| compound | space group | theory | remark | speed of sound (shear waves, polycrystal) [km/s] | θD^el [K] |
|---|---|---|---|---|---|
| orthorhombic Mg3LaY2Ag3 | Amm2, No. 38 | PET-OMat-S (machine-learned potential) | - | 1.346 | 156.2 |
| Sr2IrCuO6 | I4/m | PBEsol | not the ground state | 2.563 | 373.4 |
| Pd3Te3Se | Cm | r2SCAN | - | 1.729 | 204.5 |
| monoclinic In2Ga3BAs6 | Pm, No. 6 | PET-OMAD-S (machine-learned potential) | - | 2.495 | 292.0 |
| monoclinic Cd3Zn3S4Se2 | C2, No. 5 | PBEsol | - | 2.154 | 253.8 |
| monoclinic TaNb5B8 | C2, No. 5 | PET-MAD-S 1.6 (machine-learned potential) | - | 4.778 | 715.2 |
| FeRh4ZnSnPb | I-4m2 | MACE-MPA-0 (machine-learned potential) | - | 1.714 | 230.4 |
| Hf5ZrSe8 | P1 | PET-MAD-S 1.6 (machine-learned potential) | - | 2.260 | 267.3 |
| monoclinic Sr3STeSe | P2/m, No. 10 | PBEsol | - | 2.467 | 259.9 |
| monoclinic Pt8AgAu | P2/m, No. 10 | PET-OMat-S (machine-learned potential) | - | 1.523 | 203.9 |
| Sc2Rh4ZnAgB | I4mm | MACE-MPA-0 (machine-learned potential) | - | 2.263 | 308.6 |
| YMn3Al3GaO12 | R-3 | SevenNet-0 (machine-learned potential) | not the ground state | 4.485 | 695.3 |
| triclinic K2SeSO8 | P1, No. 1 | MACE-MPA-0 (machine-learned potential) | - | 1.743 | 223.0 |
| trigonal In2FeCo9N3 | P-3m1, No. 164 | MACE-MPA-0 (machine-learned potential) | - | 3.135 | 470.0 |
| cubic GaFe3N4 | P-43m, No. 215 | MACE-MPA-0 (machine-learned potential) | - | 2.172 | 331.0 |
| monoclinic Cd2Si2AsP3 | C2, No. 5 | PET-OMAD-S (machine-learned potential) | - | 2.926 | 349.3 |
| monoclinic YScNb3C4 | Cm, No. 8 | PET-OMAD-S (machine-learned potential) | - | 4.159 | 579.6 |
| ZrTi3Ni4Ge4 | P-43m | MACE-MPA-0+D3(BJ) (machine-learned potential) | - | 3.254 | 437.7 |
| monoclinic ZrTeSe | Cm, No. 8 | PBEsol | - | 2.284 | 265.3 |
| tetragonal Y8Cu5AuZn2 | I4/mmm, No. 139 | MACE-MPA-0 (machine-learned potential) | - | 2.321 | 274.8 |
| Li4ZrTiO6 | C2 | PBEsol | - | 4.449 | 699.7 |
| monoclinic Mo4Co3NiGe4 | Pm, No. 6 | PET-OMat-S (machine-learned potential) | - | 3.095 | 432.9 |
| monoclinic Cr3FeCo8 | Cm, No. 8 | MEAM (force field) | - | 2.647 | 396.8 |
| orthorhombic In4AlPSb4 | Imm2, No. 44 | PBEsol | - | 2.109 | 222.2 |
| CaSnSeS | I-4m2 | PBEsol+D3(BJ) | - | 2.635 | 303.1 |
| Ni8Cu | I4/mmm | PBEsol | - | 3.239 | 492.7 |
| monoclinic Li2AgAsSeS3 | Cm, No. 8 | PET-MAD-S 1.6 (machine-learned potential) | - | 1.985 | 238.1 |
| orthorhombic La6HfSc2 | Immm, No. 71 | PET-OMat-S (machine-learned potential) | - | 1.558 | 162.8 |
| monoclinic Cs2GeBr3Cl2I | Cm, No. 8 | r2SCAN | - | 1.242 | 124.8 |
| triclinic LiNaPb2BrCl5 | P1, No. 1 | PET-OMat-S+D3(BJ) (machine-learned potential) | - | 1.353 | 151.2 |
| orthorhombic Ca4CoNi3O4 | Fmmm, No. 69 | MACE-MPA-0 (machine-learned potential) | - | 3.068 | 404.4 |
| rhombohedral Ti2Co3Pt3 | R-3m, No. 166 | r2SCAN | doubtful | 3.001 | 416.7 |